DFT results

According to r²SCAN+rVV10 shifted to the HSE06 gap, Ca2AsBr (C2/c, #15) has a calculated absorption threshold measured from the band-gap energy of 0.26 eV, a direct absorption onset at α = 10 μm⁻¹ of 2.74 eV, an α_dir(589 nm) of 0.00 per μm and a theoretical maximum power conversion efficiency of a 0.5 μm thick solar cell from direct absorption of 13.4 %.

At the r²SCAN+U shifted to the HSE06 gap level, La4Co3CrO12 (P-1, #2) shows a calculated absorption threshold measured from the band-gap energy of 0.56 eV, a direct absorption onset at α = 10 μm⁻¹ of 3.49 eV, an α_dir(589 nm) of 0.00 per μm and a theoretical maximum power conversion efficiency of a 0.5 μm thick solar cell from direct absorption of 6.5 %.

At the r²SCAN+rVV10 shifted to the HSE06 gap level, Tl2BrCl (P4/mmm, #123) shows a calculated absorption threshold measured from the band-gap energy of 0.18 eV, a direct absorption onset at α = 10 μm⁻¹ of 3.85 eV, an α_dir(589 nm) of 0.00 per μm and a theoretical maximum power conversion efficiency of a 0.5 μm thick solar cell from direct absorption of 5.9 %.

According to r²SCAN shifted to the HSE06 gap, infinite-layer CaCuO2 has a calculated absorption threshold measured from the band-gap energy of 0.86 eV, a direct absorption onset at α = 10 μm⁻¹ of 3.26 eV, an α_dir(589 nm) of 0.00 per μm and a theoretical maximum power conversion efficiency of a 0.5 μm thick solar cell from direct absorption of 1.9 %.

At the r²SCAN+rVV10 shifted to the HSE06 gap level, Rb2NiPt2S4 (Fmmm, #69) shows a calculated absorption threshold measured from the band-gap energy of 0.10 eV, a direct absorption onset at α = 10 μm⁻¹ of 3.32 eV, an α_dir(589 nm) of 0.00 per μm and a theoretical maximum power conversion efficiency of a 0.5 μm thick solar cell from direct absorption of 18.3 %.

At the r²SCAN shifted to the HSE06 gap level, CaTi4N6 (Cmcm, #63) shows a calculated absorption threshold measured from the band-gap energy of 0.42 eV, a direct absorption onset at α = 10 μm⁻¹ of 1.68 eV, an α_dir(589 nm) of 14 per μm and a theoretical maximum power conversion efficiency of a 0.5 μm thick solar cell from direct absorption of 21.0 %.

At the r²SCAN shifted to the HSE06 gap + spin-orbit coupling level, Rb2Pb2Te2Se (C2/m, #12) shows a calculated absorption threshold measured from the band-gap energy of 0.17 eV, a direct absorption onset at α = 10 μm⁻¹ of 1.68 eV, an α_dir(589 nm) of 13 per μm and a theoretical maximum power conversion efficiency of a 0.5 μm thick solar cell from direct absorption of 23.6 %.

According to r²SCAN shifted to the HSE06 gap, AcON (C2/m, #12) has a calculated absorption threshold measured from the band-gap energy of 0.06 eV, a direct absorption onset at α = 10 μm⁻¹ of 2.29 eV, an α_dir(589 nm) of 3.2 per μm and a theoretical maximum power conversion efficiency of a 0.5 μm thick solar cell from direct absorption of 20.7 %.

According to r²SCAN+rVV10 shifted to the HSE06 gap, Sr3GeS4 (Pmmm, #47) has a calculated absorption threshold measured from the band-gap energy of 0.10 eV, a direct absorption onset at α = 10 μm⁻¹ of 2.37 eV, an α_dir(589 nm) of 0.00 per μm and a theoretical maximum power conversion efficiency of a 0.5 μm thick solar cell from direct absorption of 14.7 %.

At the r²SCAN+rVV10 shifted to the HSE06 gap level, AgI (P6_3mc, #186) shows a calculated absorption threshold measured from the band-gap energy of 0.05 eV, a direct absorption onset at α = 10 μm⁻¹ of 3.82 eV, an α_dir(589 nm) of 0.00 per μm and a theoretical maximum power conversion efficiency of a 0.5 μm thick solar cell from direct absorption of 10.7 %.

According to r²SCAN+U shifted to the HSE06 gap, Cs3U2SCl10 (I4/mmm, #139) has a calculated absorption threshold measured from the band-gap energy of 0.00 eV, a direct absorption onset at α = 10 μm⁻¹ of 1.16 eV and an α_dir(589 nm) of 0.00 per μm.

According to r²SCAN+rVV10 shifted to the HSE06 gap, K3GdP2 (Ibam, #72) has a calculated absorption threshold measured from the band-gap energy of 0.43 eV, a direct absorption onset at α = 10 μm⁻¹ of 2.65 eV, an α_dir(589 nm) of 0.27 per μm and a theoretical maximum power conversion efficiency of a 0.5 μm thick solar cell from direct absorption of 15.6 %.